Crystal  Space group  System  Method  Remark  Threshold defect concentration (lowering the lattice thermal conductivity at 300 K by 10%) [cm⁻³]  Threshold defect concentration (lowering the lattice thermal conductivity at 300 K by 50%) [cm⁻³]
4H-carborundum  P63mc  Br_C, 4H polytype, hexagonal (h) C site, charge +3, no free-carrier scattering, averaged over directions  r²SCAN + T-matrix and Boltzmann transport  this method missed its lab check on dopants that give free carriers; the defect's scattering is probably a little low  2e+18  4.7e+19